compound, symmetry, case, method, remark, result
CdAl10O16, R3m, -, r2SCAN, -, volumetric mass density 4.11 g/cm3; formation energy ΔEcp relative to the most competing phases 49 meV/atom; cohesion energy 6.16 eV atom⁻¹
Mg3Al4Mo(HPO4)4(PO4)4·8H2O, P1, -, r2SCAN, -, largest local moment 2.16 μ_B; magnetization 0.06 T
LaAuAs2, Fmm2, -, r2SCAN, -, enthalpy of formation -0.92 eV atom⁻¹
RhSi29N40, Pm, -, r2SCAN, the magnetic order is undecided, magnetic moment 0.01 Bohr magnetons per atom
TbP, Fm-3m, (100) surface, r2SCAN, -, surface formation energy 0.83 J/m²
β-yttrium disilicate, C2/m, -, an optimally tuned hybrid with spin-orbit coupling, -, calculated Eg 8.11 eV
La3AuSi3, Imm2, -, r2SCAN, -, largest local moment 0.20 μ_B; magnetization 0.00 T; absolute value of the spin polarization at EF 0.00 %; energy of the lowest non-ferromagnetic order relative to the ferromagnetic state -5 meV per magnetic atom
(0001) MgZr3C2 surface, P63/mmc, -, r2SCAN, -, non-dissociative N2 adsorption energy with the r2SCAN functional -2.70 eV